Relaxed structures from a DFT study of Al on Si's site at the perfect screw dislocation in SiC (F-43m)

They can include metastable forms and reference structures, such as a clean host or a free molecule. Learned potentials proposed many of the starting structures, and made any amorphous part.

The defect in the dipole's cell (AlC288Si287, charge -1), relaxed in r2SCAN:
576
Lattice="16.3671 -15.1168 1.5399 15.8743 15.1168 -1.5401 0 0 12.3218" pbc="T T T"
Si 23.152 7.87 -0.748
C 10.642 7.187 -0.561
C 21.359 7.277 -0.592
Si 10.643 5.305 -0.514
Si 12.422 7.831 -0.459
Si 19.55 10.426 -0.46
C 14.235 4.708 -0.379
C 19.579 4.766 -0.44
Si 16.011 5.357 -0.376
C 16 7.245 -0.408
Si 17.779 7.892 -0.439
C 12.421 9.715 -0.43
C 17.77 9.781 -0.397
Si 14.192 10.366 -0.362
Si 14.264 2.821 -0.271
C 14.175 12.251 -0.251
Si 15.936 12.91 -0.221
C 10.923 -0.393 0.049
Si 31.341 0.307 0.018
C 15.881 14.796 -0.028
Si 4.423 0.37 0.068
C 19.692 -2.833 0.299
Si 10.877 -2.282 0.296
C 4.374 2.249 0.298
Si 27.684 2.779 0.323
Al 21.556 -2.15 0.418
C 25.907 2.118 0.412
C 9.126 -2.991 0.523
Si 6.147 2.87 0.504
Si 9.094 -4.819 0.601
C 6.143 4.754 0.584
C 23.403 -5.345 0.674
Si 24.061 5.345 0.693
C 24.064 7.233 0.738
C 7.283 -5.362 0.84
Si 7.938 5.341 0.818
C 7.944 7.226 0.777
Si 25.184 -4.739 0.916
C 22.259 4.787 0.92
Si 9.737 7.829 0.934
C 25.172 -2.821 0.993
Si 22.254 2.922 0.994
Si 20.462 7.907 0.987
C 20.46 9.799 1.034
Si 5.422 -2.136 1.144
C 8.271 -0.462 1.121
C 9.805 2.143 1.077
C 11.553 4.683 1.071
Si 13.332 5.326 1.136
Si 18.685 5.385 1.111
C 13.322 7.213 1.099
C 18.678 7.273 1.084
Si 15.1 7.861 1.133
Si 11.516 10.344 1.096
C 3.65 -2.798 1.201
Si 26.951 -2.253 1.214
C 20.484 2.27 1.218
Si 11.577 2.795 1.18
C 16.908 4.738 1.173
C 15.09 9.747 1.17
Si 16.864 10.398 1.17
C 15.164 2.194 1.306
Si 16.933 2.849 1.28
C 16.838 12.284 1.283
Si 20.487 0.367 1.423
C 26.853 -0.375 1.457
C 18.748 -0.29 1.529
Si 1.752 0.34 1.549
Si 9.948 0.265 1.462
Si 15.227 0.306 1.51
Si 28.652 0.278 1.545
C 13.472 -0.351 1.557
C 5.318 -0.256 1.576
C 15.411 -12.923 1.747
Si 13.518 -2.237 1.748
Si 17.176 -12.265 1.771
C 17.065 -2.833 1.775
Si 18.842 -2.183 1.768
C 28.602 2.162 1.808
Si 3.475 2.877 1.841
C 17.155 -10.38 1.878
Si 13.573 -9.795 1.915
Si 18.931 -9.731 1.941
Si 15.344 -7.258 1.918
C 15.331 -5.372 1.883
Si 17.109 -4.719 1.879
C 11.752 -2.889 1.852
C 11.792 -10.442 1.98
C 13.565 -7.907 1.954
C 18.926 -7.847 1.967
C 20.709 -5.315 2.016
Si 11.763 -4.774 1.957
Si 8.181 -2.25 2.009
Si 9.983 -7.287 2.121
Si 20.71 -7.199 2.064
C 9.984 -5.408 2.121
C 22.572 -2.839 2.139
Si 6.998 0.445 2.106
C 7.053 2.308 2.098
Si 24.977 2.798 2.094
Si 22.513 -4.697 2.167
C 24.979 4.693 2.16
Si 23.155 7.878 2.332
Si 6.377 -4.696 2.444
C 8.859 4.695 2.433
C 26.108 -5.41 2.475
C 6.385 -2.794 2.538
Si 23.12 0.429 2.47
C 23.173 2.302 2.489
Si 8.86 2.804 2.496
Si 21.361 5.393 2.501
C 10.638 7.204 2.52
C 21.362 7.278 2.493
Si 24.31 -2.272 2.6
C 19.579 4.769 2.646
Si 10.645 5.315 2.566
Si 12.42 7.837 2.621
Si 17.777 7.89 2.642
Si 19.548 10.42 2.62
C 27.877 -2.889 2.741
C 14.231 4.703 2.701
Si 16.008 5.354 2.705
C 15.999 7.242 2.672
C 12.413 9.723 2.651
C 17.769 9.777 2.682
Si 14.188 10.369 2.718
Si 2.728 -2.175 2.807
Si 29.638 -2.236 2.844
C 12.481 2.159 2.783
C 17.828 2.229 2.841
Si 14.257 2.814 2.81
Si 19.595 2.881 2.75
C 14.165 12.257 2.83
Si 15.93 12.912 2.861
C 29.595 -0.35 3.034
C 21.439 -0.266 2.999
Si 12.536 0.278 3.046
Si 17.877 0.337 3.036
C 10.731 -0.377 3.134
C 2.631 -0.292 3.056
C 16.125 -0.319 3.079
Si 26.065 0.26 3.13
Si 31.345 0.308 3.08
Si 4.365 0.36 3.141
C 15.868 14.798 3.057
C 18.077 -12.891 3.289
Si 14.5 -12.301 3.321
C 14.413 -2.866 3.306
Si 16.178 -2.207 3.274
C 14.477 -10.413 3.431
Si 16.254 -9.76 3.427
C 18.016 -5.337 3.448
Si 14.438 -4.751 3.414
C 19.774 -2.801 3.387
Si 10.834 -2.253 3.376
C 4.372 2.25 3.379
Si 27.694 2.794 3.413
C 19.828 -10.358 3.489
C 16.245 -7.874 3.46
Si 12.669 -7.286 3.512
Si 18.026 -7.223 3.489
C 12.664 -5.401 3.483
Si 19.801 -4.689 3.507
Si 21.561 -2.154 3.457
C 24.395 -0.468 3.47
C 25.925 2.143 3.515
Si 10.892 -9.81 3.567
Si 21.608 -9.724 3.629
C 10.888 -7.926 3.615
C 21.608 -7.847 3.639
C 9.044 -2.82 3.599
Si 6.136 2.924 3.595
Si 9.064 -4.744 3.678
C 6.139 4.782 3.672
Si 23.403 -7.253 3.807
C 23.414 -5.383 3.769
Si 24.057 5.337 3.771
C 24.062 7.228 3.814
C 7.279 -5.345 3.922
Si 7.943 5.343 3.904
C 7.947 7.224 3.865
Si 25.218 -4.824 4
C 22.263 4.753 4.005
Si 9.739 7.826 4.035
C 25.263 -2.997 4.085
Si 22.268 2.862 4.081
Si 20.458 7.905 4.067
C 20.452 9.791 4.116
Si 5.423 -2.158 4.222
C 9.786 2.115 4.179
C 11.547 4.673 4.151
Si 13.329 5.322 4.216
Si 18.682 5.384 4.191
C 13.321 7.211 4.177
C 18.675 7.271 4.166
Si 15.099 7.86 4.212
C 15.091 9.748 4.247
Si 11.517 10.338 4.191
Si 16.866 10.4 4.248
C 3.65 -2.809 4.279
Si 27 -2.285 4.301
C 20.494 2.247 4.289
Si 11.567 2.78 4.267
C 16.906 4.738 4.254
C 15.163 2.194 4.384
Si 16.93 2.849 4.359
C 16.841 12.288 4.36
C 27.046 -0.394 4.544
Si 20.547 0.36 4.51
C 13.47 -0.354 4.606
C 5.259 -0.291 4.633
C 18.781 -0.286 4.607
Si 1.749 0.341 4.64
Si 15.222 0.306 4.572
Si 28.737 0.277 4.629
Si 6.98 0.417 4.622
Si 9.901 0.24 4.72
C 15.411 -12.923 4.824
Si 17.176 -12.266 4.849
Si 13.513 -2.24 4.817
C 11.747 -2.896 4.91
C 17.086 -2.83 4.851
Si 18.86 -2.171 4.862
C 28.621 2.162 4.888
Si 3.474 2.877 4.924
C 17.155 -10.381 4.958
Si 13.577 -9.79 4.998
Si 18.931 -9.733 5.02
C 13.568 -7.903 5.037
C 18.924 -7.849 5.047
Si 15.347 -7.254 5.001
C 15.337 -5.368 4.965
Si 11.761 -4.778 5.026
Si 17.115 -4.716 4.962
C 11.798 -10.434 5.065
Si 20.708 -7.212 5.144
C 20.702 -5.329 5.097
C 22.492 -2.827 5.138
C 24.387 -0.473 5.148
Si 9.981 -7.291 5.182
C 9.981 -5.41 5.17
Si 22.493 -4.713 5.229
C 7.043 2.239 5.156
Si 24.959 2.795 5.177
C 24.969 4.692 5.242
Si 8.174 -2.301 5.266
Si 23.152 7.868 5.412
Si 6.366 -4.71 5.532
Si 24.296 -2.305 5.495
C 8.851 4.685 5.513
C 26.108 -5.414 5.591
C 6.366 -2.822 5.641
C 8.263 -0.472 5.607
C 23.163 2.24 5.594
Si 8.84 2.795 5.575
Si 10.644 5.303 5.648
Si 21.359 5.393 5.571
C 10.644 7.185 5.601
C 21.359 7.274 5.569
C 19.58 4.759 5.72
Si 12.423 7.829 5.702
Si 17.778 7.893 5.722
C 12.423 9.714 5.732
Si 19.55 10.426 5.7
C 27.877 -2.896 5.848
Si 19.596 2.871 5.825
C 14.235 4.708 5.782
Si 16.01 5.357 5.785
C 16 7.245 5.753
C 17.769 9.782 5.763
Si 14.193 10.365 5.799
Si 2.733 -2.169 5.886
Si 29.636 -2.24 5.939
C 12.498 2.163 5.864
C 17.827 2.225 5.919
Si 14.263 2.821 5.89
C 14.178 12.251 5.909
Si 15.937 12.911 5.939
Si 26.02 0.238 6.032
C 29.594 -0.354 6.148
C 2.661 -0.285 6.141
C 21.379 -0.292 6.114
Si 12.617 0.278 6.124
Si 17.873 0.336 6.109
Si 23.099 0.414 6.129
C 15.882 14.796 6.133
C 10.922 -0.393 6.209
C 16.112 -0.319 6.154
Si 31.342 0.307 6.179
Si 4.423 0.37 6.229
C 18.074 -12.89 6.371
Si 14.509 -12.296 6.402
C 14.409 -2.861 6.383
Si 16.179 -2.206 6.352
C 14.482 -10.41 6.511
Si 16.257 -9.759 6.507
C 16.246 -7.874 6.54
C 18.016 -5.34 6.53
Si 14.435 -4.748 6.494
C 19.77 -2.809 6.474
Si 10.875 -2.282 6.457
Si 21.549 -2.162 6.546
C 4.374 2.249 6.459
Si 27.685 2.78 6.484
C 19.828 -10.356 6.57
Si 10.885 -9.806 6.648
Si 12.665 -7.282 6.593
Si 18.026 -7.225 6.571
C 12.657 -5.395 6.564
Si 19.799 -4.695 6.593
C 25.906 2.117 6.573
Si 21.608 -9.717 6.72
C 10.88 -7.914 6.696
C 21.609 -7.838 6.725
C 9.125 -2.992 6.684
Si 6.147 2.869 6.665
C 6.144 4.754 6.746
C 23.404 -5.35 6.839
Si 9.093 -4.82 6.761
Si 23.405 -7.239 6.886
Si 24.061 5.344 6.854
C 7.946 7.222 6.938
C 24.064 7.232 6.898
C 7.283 -5.363 7.001
Si 7.939 5.338 6.98
Si 25.188 -4.745 7.081
C 22.259 4.784 7.079
Si 9.738 7.827 7.095
Si 20.462 7.907 7.146
C 25.17 -2.823 7.162
C 9.805 2.142 7.238
Si 22.256 2.921 7.155
C 11.553 4.682 7.232
C 18.678 7.273 7.243
C 20.459 9.799 7.194
Si 5.421 -2.136 7.305
C 8.27 -0.462 7.282
Si 11.577 2.794 7.341
C 16.908 4.738 7.333
Si 13.332 5.326 7.297
Si 18.684 5.384 7.269
C 13.323 7.213 7.26
Si 15.1 7.861 7.294
C 15.091 9.747 7.331
Si 11.519 10.343 7.257
Si 16.865 10.398 7.331
C 3.65 -2.798 7.362
Si 26.955 -2.254 7.381
C 20.491 2.252 7.37
Si 16.931 2.848 7.441
C 16.838 12.285 7.444
C 15.163 2.194 7.466
C 26.854 -0.376 7.619
Si 9.948 0.265 7.623
Si 20.488 0.356 7.611
C 13.471 -0.351 7.717
C 5.318 -0.256 7.737
C 18.75 -0.292 7.692
Si 1.752 0.341 7.71
Si 15.226 0.306 7.671
Si 28.654 0.278 7.707
C 15.411 -12.922 7.908
Si 17.176 -12.265 7.932
C 17.082 -2.833 7.929
Si 13.517 -2.237 7.907
C 17.155 -10.379 8.039
C 15.334 -5.37 8.043
Si 17.113 -4.718 8.044
C 11.752 -2.889 8.012
Si 18.854 -2.177 7.952
C 28.602 2.161 7.969
Si 3.475 2.877 8.002
C 11.792 -10.442 8.141
Si 13.574 -9.795 8.076
Si 18.931 -9.731 8.102
C 13.566 -7.906 8.115
C 18.926 -7.846 8.128
Si 15.346 -7.256 8.08
Si 11.763 -4.774 8.118
Si 20.71 -7.204 8.228
C 20.706 -5.317 8.18
C 22.501 -2.79 8.215
Si 8.18 -2.25 8.17
Si 9.983 -7.288 8.281
C 9.984 -5.408 8.281
Si 22.501 -4.692 8.316
Si 6.998 0.445 8.267
C 7.053 2.308 8.259
Si 24.978 2.802 8.257
C 24.979 4.696 8.321
Si 23.155 7.879 8.492
C 26.11 -5.412 8.636
Si 6.376 -4.696 8.604
Si 23.114 0.442 8.647
C 8.86 4.695 8.594
C 6.385 -2.794 8.699
C 23.174 2.31 8.652
Si 8.86 2.804 8.658
Si 10.646 5.315 8.728
Si 21.361 5.394 8.661
C 10.638 7.204 8.681
C 21.362 7.279 8.653
Si 24.297 -2.256 8.754
C 19.58 4.768 8.799
C 15.999 7.242 8.833
Si 12.42 7.837 8.782
Si 17.777 7.89 8.802
C 12.414 9.723 8.812
C 17.769 9.777 8.843
Si 19.548 10.42 8.781
C 27.883 -2.89 8.901
C 12.481 2.159 8.944
Si 19.595 2.882 8.907
C 14.232 4.703 8.862
Si 16.009 5.354 8.865
Si 14.188 10.37 8.88
Si 2.728 -2.175 8.968
Si 29.642 -2.236 9.004
C 17.828 2.228 8.999
Si 14.257 2.814 8.971
C 14.167 12.257 8.99
Si 15.93 12.912 9.022
C 29.596 -0.35 9.195
C 2.631 -0.292 9.217
C 16.123 -0.32 9.236
C 21.436 -0.254 9.172
Si 12.535 0.278 9.207
Si 17.874 0.336 9.203
Si 31.346 0.308 9.241
C 15.868 14.798 9.218
C 10.73 -0.377 9.295
Si 26.066 0.263 9.291
Si 4.365 0.361 9.302
Si 16.179 -2.208 9.433
C 18.077 -12.891 9.45
Si 14.501 -12.301 9.482
C 14.413 -2.866 9.461
Si 10.834 -2.253 9.537
C 4.372 2.251 9.54
C 14.477 -10.413 9.592
C 19.828 -10.358 9.649
Si 16.254 -9.76 9.588
C 16.245 -7.874 9.621
C 12.663 -5.401 9.643
C 18.015 -5.337 9.61
Si 14.438 -4.751 9.575
C 19.771 -2.797 9.555
Si 21.559 -2.145 9.638
C 24.391 -0.463 9.629
Si 27.695 2.794 9.575
Si 10.892 -9.809 9.728
Si 12.669 -7.285 9.673
Si 18.026 -7.223 9.652
Si 19.799 -4.685 9.677
C 25.926 2.145 9.676
Si 21.608 -9.723 9.79
C 10.889 -7.926 9.776
C 21.608 -7.846 9.8
Si 9.064 -4.744 9.839
C 9.044 -2.82 9.76
Si 6.136 2.925 9.756
C 6.139 4.783 9.833
C 23.41 -5.375 9.913
Si 24.058 5.341 9.933
Si 23.402 -7.248 9.961
C 7.945 7.229 10.021
C 24.062 7.231 9.975
C 7.279 -5.345 10.082
Si 7.942 5.347 10.063
Si 25.216 -4.817 10.155
C 25.267 -2.99 10.231
Si 22.266 2.873 10.245
C 22.263 4.762 10.165
Si 9.737 7.83 10.193
Si 20.458 7.906 10.228
C 9.786 2.116 10.34
C 11.547 4.673 10.312
C 13.321 7.211 10.338
C 18.676 7.271 10.325
C 20.453 9.792 10.277
Si 11.515 10.34 10.35
C 3.65 -2.809 10.44
Si 5.423 -2.157 10.383
C 20.488 2.268 10.442
Si 11.567 2.78 10.428
C 16.907 4.738 10.414
Si 13.329 5.322 10.377
Si 18.683 5.384 10.351
Si 15.1 7.86 10.373
C 15.091 9.748 10.409
Si 16.866 10.399 10.41
Si 27.001 -2.283 10.457
C 15.163 2.194 10.544
Si 16.931 2.849 10.519
C 16.841 12.287 10.522
C 27.045 -0.394 10.704
Si 15.222 0.304 10.733
Si 20.54 0.386 10.68
C 13.47 -0.354 10.766
C 5.26 -0.29 10.794
C 18.774 -0.285 10.764
Si 1.749 0.341 10.801
Si 28.736 0.277 10.79
Si 6.98 0.418 10.784
Si 9.902 0.241 10.881
C 15.411 -12.923 10.985
Si 17.177 -12.266 11.01
C 17.071 -2.83 11.003
Si 13.513 -2.24 10.976
Si 18.851 -2.179 11.039
C 28.621 2.162 11.049
C 17.155 -10.381 11.118
C 15.333 -5.37 11.125
Si 17.111 -4.716 11.126
C 11.748 -2.895 11.069
Si 3.474 2.878 11.085
C 11.798 -10.433 11.226
Si 13.576 -9.79 11.159
Si 18.931 -9.732 11.181
C 13.567 -7.903 11.198
C 18.924 -7.85 11.208
Si 15.346 -7.255 11.162
Si 11.761 -4.778 11.186
C 22.521 -2.835 11.215
Si 9.982 -7.289 11.343
Si 20.708 -7.206 11.306
C 9.981 -5.409 11.33
C 20.7 -5.327 11.256
C 24.382 -0.467 11.303
C 7.043 2.24 11.317
Si 24.959 2.803 11.34
Si 22.489 -4.687 11.374
Si 8.174 -2.301 11.427
C 24.972 4.699 11.403
Si 24.278 -2.307 11.636
C 26.107 -5.41 11.747
Si 6.366 -4.709 11.693
Si 8.84 2.797 11.736
C 8.85 4.688 11.673
Si 21.359 5.396 11.733
C 6.366 -2.821 11.801
C 8.264 -0.472 11.768
C 23.172 2.257 11.751
C 27.877 -2.895 12.006
Si 2.733 -2.169 12.047
C 12.499 2.163 12.025
Si 19.595 2.879 11.987
Si 29.636 -2.239 12.098
C 17.826 2.228 12.079
C 21.364 -0.2 12.241
Si 26.012 0.237 12.192
C 29.594 -0.354 12.308
C 2.661 -0.285 12.302
C 16.11 -0.319 12.314
Si 12.618 0.278 12.285
Si 17.872 0.337 12.268
Si 23.08 0.426 12.27
C 18.074 -12.89 12.532
C 14.404 -2.862 12.543
Si 16.174 -2.208 12.511
Si 14.508 -12.296 12.563
C 14.481 -10.411 12.672
C 19.828 -10.356 12.731
Si 16.255 -9.761 12.668
C 16.243 -7.879 12.701
Si 18.021 -7.228 12.731
C 12.655 -5.395 12.725
C 18.006 -5.353 12.69
Si 14.433 -4.748 12.655
Si 19.785 -4.681 12.747
Si 10.887 -9.803 12.809
Si 12.665 -7.281 12.754
Si 21.607 -9.715 12.881
C 10.88 -7.912 12.857
C 21.609 -7.837 12.884
Si 23.403 -7.231 13.043
